Computed values

With r2SCAN, we obtain for the BeGaBO$_{4}$(101) surface (space group I2$_{1}$2$_{1}$2$_{1}$, orthorhombic) (remark: may be polar) a surface energy of 2.34 J/m2.

With r2SCAN, we obtain for the chalcopyrite zinc tin nitride(211) surface (remark: may be polar) a surface energy of 1.86 J/m2.

With r2SCAN, we obtain for the CoSbSe(100) surface (space group P2$_{1}$3, cubic) (without spin polarization) a surface energy of 0.90 J/m2.

Calculations on the PtSnSe(2$\bar{1}$$\bar{1}$3) surface (space group R3, rhombohedral) with r2SCAN+rVV10 (remark: may be polar) yield a surface energy of 1.39 J/m2.